With DFT (r2SCAN), we obtain for orthorhombic ZrCo₂SiGe in Cmme, no. 67 (2/2 SL) a Ge–neighbour distance averaged over the 5 closest atoms of 2.301 Å. With DFT (PBEsol), we obtain for CaCoAuSiGe in Imm2 (3 + 3 superlattice) a Ge–neighbour distance averaged over the 5 closest atoms of 2.478 Å.